Calculated properties

Ga5AlSb6 [C222], -1.5% biaxial strain in the (001) plane / PET-MAD-S 1.6 (machine-learned potential) / V/N 28.6 A^3/atom